With HSE06 + spin-orbit coupling, we obtain for p-type conduction in BaSn3O4 [P-62c, hexagonal] a Seebeck coefficient at 900 K (doping 1e+18 per cm³) of 693 μV/K, a Seebeck coefficient at 900 K (doping 1e+19 per cm³) of 495 μV/K, a Seebeck coefficient at 900 K (doping 1e+20 per cm³) of 298 μV/K and a Seebeck coefficient at 900 K (doping 1e+21 per cm³) of 116 μV/K.
Calculations on Fe3TeO8 [P2, monoclinic] (temp. 600 K) with r2SCAN+U yield a lattice thermal conductivity within one 100 nm grain (a) of 4.1 W/(m K), a lattice thermal conductivity within one 100 nm grain (b) of 3.4 W/(m K) and a lattice thermal conductivity within one 100 nm grain (c) of 5.0 W/(m K).
With DFT-r2SCAN, we obtain for BiIrTe [P213] a rms displacement along one axis at 298 K (Bi) of 0.064 Å, a rms displacement along one axis at 298 K (Ir) of 0.059 Å and a rms displacement along one axis at 298 K (Te) of 0.063 Å.
Calculations on Cu2HgSiSeS3 [Cm, monoclinic] with DFT-r2SCAN yield a highest phonon frequency of 511 cm-1, a highest longitudinal phonon frequency at gamma of 509 cm-1, a mean phonon frequency of 202 cm-1, a Debye temperature of the mean phonon frequency of 388 K, a widest phonon gap of 88 cm-1 and a zero point energy of 37.6 meV/atom.